Formula & Space group & Case & Functional & Remark & Result \\
\hline
BaPd2Bi2 & P4/mmm & - & PBEsol & - & min. optical phonon freq. at Γ (imag. as negative) 13.53 cm^-1 \\
KBiSn2O6 & C2/m & - & r2SCAN+D3(BJ) & without LO-TO splitting & maximum zone-center phonon frequency (no LO-TO splitting) 743 cm^-1 \\
Ti4CrC5 & R-3m & - & MACE-MPA-0 (machine-learned potential) & - & volume per atom 9.7 Å3/atom \\
In2NAs & R3m & +1.5% biaxial strain in the (11-20) plane & PBE & - & density of states within about 0.2 eV of the Fermi energy 0.207 states/eV per atom; strain energy per atom 3.660 meV atom⁻¹; ⟨σ_∥⟩ (tension positive) 1.706 GPa \\